First-principles data

Formula  System  Method  Remark  Result
gaseous Hf(NMe2)(OEt)  name: (dimethylamido)(ethoxo)hafnium  ωB97M-V without VV10//ωB97X-D3(BJ)  -  μ_tot 1.77 D
amorphous mixed oxide of indium, gallium and zinc in the atomic proportions 1:3:2  Ga atom (bonded to 4 O; 3.93 Å from the defect) at an O vacancy holding one H (charge -1; as H on metal; the missing O was bonded to 3 Ga; nearest metals Ga at 1.6 Å, Ga at 1.8 Å, Ga at 2.1 Å, Ga at 3.4 Å and Ga at 3.6 Å)  LAK on r2SCAN geometries  such values missed their lab check; a learned potential made the glass; metals trap two of the electrons, and in HSE06 such forms are almost never as stable as charge +1  NQCC C_Q for Ga-71 13.1 MHz
amorphous In-Ga-Zn oxide (In:Ga:Zn = 4:1:1)  O atom (bonded to 4 In at 2.14 to 2.63 Å), defect-free, quenched sample 2  r2SCAN meta-GGA  such values missed their lab check; a learned potential made the glass  ¹⁷O C_Q -1.57 MHz; electric-field-gradient (EFG) asymmetry η 0.42
(104)[010] symmetric tilt GB in C11b-structure MoSi₂  -  r2SCAN meta-GGA  -  closest Mo-Mo approach 2.99 Å; minimum Mo-Si internuclear distance 2.31 Å; closest Si-Si approach 2.38 Å
clean monoclinic HfO₂(1̄11)  ordered monolayer of the alcohol C4H10O (R-OH → RO* + H*, R = butyl, H* on a surface anion), 2.29 molecules per nm², 1 per cell  BEEF-vdW on rev-vdW-DF2 geometries  this kind of calculation missed its lab check; such changes were mostly too negative  vacuum level shift ΔE_vac on coating, excluding band bending -0.63 eV
polar Pca2₁ phase of HfO₂ with 6.25 cat.% Er and compensating vacancies on 1.56% of O sites  stress-free, one quasi-random Hf30Er2O63 cell  HSE06 hybrid DFT  not checked against measurements  lattice constant a 5.258 Å; b-axis lattice constant 5.049 Å; c-axis length 5.089 Å
bare Cu(111) slab  reaction HfCl4 → HfCl3* + Cl* at a full inhibitor layer of pyrrole (bound by pyrrole → C4H4N* + ½ H2; 4.0 per nm²), less one molecule per cell,, 1.48 nm² cell  r2SCAN+rVV10  an unconfirmed saddle; the inhibitors move aside, over an unknown barrier  transition-state Hf–Cl distance (reacting atoms) 3.11 Å; transition-state Hf–Cu distance (reacting atoms) 3.02 Å; transition-state Cl–Cu distance (reacting atoms) 2.78 Å
polar Pca2₁ phase of Hf₀.₇₅Zr₀.₂₅O₂ with 3.12 cat.% Ba and compensating vacancies on 1.56% of O sites  stress-free, one quasi-random Hf23Zr8BaO63 cell  r2SCAN+rVV10  -  mean Bader charge on Ba atoms 1.53 e; mean Bader charge on Hf atoms 2.73 e; mean Bader charge on Zr atoms 2.68 e; mean Bader charge on O atoms -1.36 e